Calculated properties

Crystal; Case; Theory; Remark; Result
(2×1)-reconstructed Si0.5Ge0.5(100) with each dimer atom capped by a single H; "O atom (in C4H9O; bonded to C, and to Si of the surface) of reacted butanal (turned into C4H9O (with H from the slab, on Si)), 0.82 nm⁻² coverage"; PBEsol ΔSCF on r²SCAN+rVV10 geometries; "one random arrangement of the alloy; other products may be lower"; core-level O 1s binding energy (from the vacuum level of the adsorbate-free surface, calibrated to one measured line) 536.27 eV
hydroxylated m-HfO2(-111) with terminal and bridging OH coverages of 2.3 and 2.3 nm⁻²; "surface O atom (bonded to Hf, and to C of the adsorbate; level with the adsorbate-free surface's top heavy atom) beside intact adsorbed acetylacetone (enol), 0.76 nm⁻² coverage"; PBEsol ΔSCF on r²SCAN+rVV10 geometries; "its lab check passed, but had no case like this; at best metastable, as a reacted form is lower; a bond of the surface opens"; "core-level O 1s binding energy (from the vacuum level of the adsorbate-free surface, calibrated to one measured line) 535.93 eV; core-level O 1s binding-energy shift (relative to the substrate's own line) 0.58 eV"
monoclinic HfO2(010) between TiN(001) electrodes with 3.7 more O per nm²; "O atom (bonded to 4 Hf at 2.15 to 2.40 Å; 4.3 Å into the monoclinic HfO2(010) from the electrode's outer plane) in a stack"; r²SCAN ΔSCF; "atoms' shifts narrowly missed their lab check; one small model of the interface; the oxide's binding energies are probably too high"; core-level O 1s binding energy (from the Fermi level, calibrated to one measured line) 531.13 eV
α-cristobalite SiO2(101) with 4.9 single silanols per nm²; "surface O atom (bonded to Si, and to Si of the adsorbate; level with the adsorbate-free surface's top heavy atom) beside the adsorbed product of the step O-H* + SiH(NMe2)3 → O-SiH(NMe2)2* + HNMe2, coverage 0.61 per nm²"; HSE06 ΔSCF on r²SCAN+rVV10 geometries; "its lab check passed, but had no case like this; the product may have lower forms"; "core-level O 1s binding energy (from the vacuum level of the adsorbate-free surface, calibrated to one measured line) 537.78 eV; core-level O 1s binding-energy shift (relative to the substrate's own line) -0.18 eV"
amorphous Al2O3 surface with F at an areal density of 7.2 atoms/nm²; O atom (bonded to H and C, and to Al of the surface) of intact adsorbed iPrOH, 0.90 nm⁻² coverage; HSE06 ΔSCF on r²SCAN+rVV10 geometries; "its lab check passed, but had no case like this; one small patch, and a learned potential made the glass; the surface is metastable, as it has a lower form"; "core-level O 1s binding energy (from the vacuum level of the adsorbate-free surface, calibrated to one measured line) 540.79 eV; core-level O 1s binding-energy shift (relative to the substrate's own line) 3.08 eV"
amorphous InGaZnO4 with 6.9 OH per nm²; "O atom (in C2H7InNO; bonded to H and In; accepting an H bond from O, donating an H bond to O) of the adsorbed product of the step O-In(NMe2)2* + H2O → O-In(NMe2)(OH)* + HNMe2 (earlier: In(NMe2)3 monomer binds at O-H and loses NMe2 as HNMe2), coverage 0.86 per nm²"; PBEsol ΔSCF on r²SCAN+rVV10 geometries; "its lab check passed, but had no case like this; one small patch, and a learned potential made the glass; the surface is metastable, as it has a lower form; the product may have lower forms"; "core-level O 1s binding energy (from the vacuum level of the adsorbate-free surface, calibrated to one measured line) 536.27 eV; core-level O 1s binding-energy shift (relative to the substrate's own line) 1.63 eV"
hydroxylated wurtzite ZnO(0001) surface with 5.6 OH per nm² in bridge sites; "O atom (in C2H5O3Zn; bonded to H and O; accepting an H bond from O, donating an H bond to O) of the adsorbed product of the step O-ZnEt* + O3 → O-Zn(CH2CH2-OOOH)* (earlier: ZnEt2 binds at O-H and loses Et as C2H6), 0.92 nm⁻² coverage"; r²SCAN ΔSCF on r²SCAN+rVV10 geometries; "its lab check passed, but had no case like this; the slab has an unscreened polarization field; the slab's own field lowers the top's lines by roughly 0.2 eV against the substrate's; the product may have lower forms; less sure, as electrons probably drifted into a level that the hole pulls down"; "core-level O 1s binding energy (from the vacuum level of the adsorbate-free surface, calibrated to one measured line) 535.91 eV; core-level O 1s binding-energy shift (relative to the substrate's own line) 2.63 eV"
(10-10) surface of GaN with one NH2 group bound to each outermost gallium atom and one hydrogen atom to each outermost nitrogen atom; "O atom (in ClMoO2; bonded to Mo; accepting an H bond from N) of the adsorbed product of the step N-H* + MoO2Cl2 → N-MoO2Cl* + HCl, 1.01 nm⁻² coverage"; HSE06 ΔSCF on r²SCAN+rVV10 geometries; "its lab check passed, but had no case like this; the product may have lower forms"; core-level O 1s binding energy (from the vacuum level of the adsorbate-free surface, calibrated to one measured line) 534.31 eV
O(2×1)/Mo(110) with threefold-hollow adsorption at θ_O = 0.5; O atom (bonded to C, and to 2 Mo of the surface) of intact adsorbed CoCp(CO)2, 0.89 nm⁻² coverage; PBEsol ΔSCF on r²SCAN+rVV10 geometries; its lab check passed, but had no case like this; core-level O 1s binding energy (from the Fermi level, calibrated to one measured line) 531.65 eV
bare Ir(111); O atom (bonded to 3 Ir of the surface) of reacted O3 (split into O2 (on Ir) and O (on Ir)), coverage 0.98 per nm²; r²SCAN ΔSCF on r²SCAN+rVV10 geometries; other products may be lower; core-level O 1s binding energy (from the Fermi level, calibrated to one measured line) 530.13 eV
unfunctionalized (0001) face of hexagonal La2O3; "O atom (in ClMoO2; bonded to Mo, and to La of the surface; one of 2 alike) of the adsorbed product of the step MoO2Cl2 → MoO2Cl* + Cl*, 0.83 nm⁻² coverage"; r²SCAN ΔSCF on r²SCAN+rVV10 geometries; "its lab check passed, but had no case like this; the product may have lower forms; a little less sure, as it converged slowly"; core-level O 1s binding energy (from the vacuum level of the adsorbate-free surface, calibrated to one measured line) 534.32 eV
gaseous carbon dioxide (CO2); "O atom (bonded to C; one of 2 alike), molecule in vacuo"; HSE06 ΔSCF on r²SCAN+rVV10 geometries; -; "core-level O 1s binding energy (from the vacuum level, calibrated to one measured line) 541.42 eV; core-level O 1s binding-energy shift (relative to O bonded to 2 H in gaseous H2O) 1.52 eV"
hydroxylated (-111) surface of monoclinic ZrO2 with 4.5 bridging OH groups per nm²; "O atom (in HO2; bonded to H and O, and to Zr of the surface; donating an H bond to O) of reacted H2O2 (split into HO2 (on Zr) and H (on O)), 0.75 nm⁻² coverage"; HSE06 ΔSCF on r²SCAN+rVV10 geometries; "its lab check passed, but had no case like this; other products may be lower; less sure, as electrons probably drifted into a level that the hole pulls down"; "core-level O 1s binding energy (from the vacuum level of the adsorbate-free surface, calibrated to one measured line) 538.12 eV; core-level O 1s binding-energy shift (relative to the substrate's own line) 3.48 eV"
Ru(0001), with a quarter layer of O in hcp hollows (2×2); "O atom (bonded to 3 Ru of the surface; one of 2 alike) of reacted O2 (split into 2 × O (on Ru)), coverage 0.99 per nm²"; PBEsol ΔSCF on r²SCAN+rVV10 geometries; other products may be lower; core-level O 1s binding energy (from the Fermi level, calibrated to one measured line) 530.25 eV
bare, unpassivated (110) RuAl; "O atom (bonded to C, and to Ru of the surface; O-C 1.18 Å, O-surface Ru 2.39 Å) of intact adsorbed W(CO)6, 1.00 nm⁻² coverage"; r²SCAN ΔSCF on r²SCAN+rVV10 geometries; "its lab check passed, but had no case like this; at best metastable, as a reacted form is lower"; core-level O 1s binding energy (from the Fermi level, calibrated to one measured line) 532.13 eV
β-Si3N4(0001) surface with 6.0 NH2 and 6.0 NH groups per nm²; "O atom (in C5MoO5; bonded to C; 2.7 Å above the adsorbate-free surface's top heavy atom; one of 4 alike) of the adsorbed product of the step Mo(CO)6 → Mo(CO)5* + CO, 0.67 nm⁻² coverage"; r²SCAN ΔSCF on r²SCAN+rVV10 geometries; "its lab check passed, but had no case like this; the product may have lower forms"; core-level O 1s binding energy (from the vacuum level of the adsorbate-free surface, calibrated to one measured line) 537.30 eV
fluorinated β-Ga2O3(010), with 2.9 terminal F and 8.7 bridging F per nm²; -; HSE06 ΔSCF on r²SCAN+rVV10 geometries; "its lab check passed, but had no case like this; the surface is metastable, as it has a lower form"; core-level O 1s binding energy (interior line, about 5 Å deep, from the vacuum level, calibrated to one measured line) 537.91 eV
W(110)/a-HfO2/W(110); "O atom (bonded to 2 Hf at 1.98 to 2.00 Å and 1 W at 2.12 Å; 2.2 Å into the amorphous HfO2 from the electrode's outer plane) in a stack"; r²SCAN ΔSCF; "atoms' shifts narrowly missed their lab check; one small model of the interface; the stack has a lower, rebuilt form; the oxide's binding energies are probably too high"; core-level O 1s binding energy (from the Fermi level, calibrated to one measured line) 530.94 eV